Simulation summary

| Formula | System | Theory | Remark | Result |
|---|---|---|---|---|
| CoCp(CO)2 adsorbed on bare monoclinic ZrO2(-111) | intact molecule, surface coverage 0.75 nm^-2 | RPBE-D3//r²SCAN+rVV10 | not checked against measurements | electronic adsorption energy ΔE_ads, exothermic negative -0.65 eV |
| HN(CH3)2 adsorbed on N/Ti-terminated TiN(100) | - | optB88-vdW//rev-vdW-DF2 | the same calculation in rev-vdW-DF2 missed its lab check | adsorbate binding energy (negative = attractive) -1.12 eV; formation energy relative to CH4(g), NH3(g) and H2(g) 0.76 eV |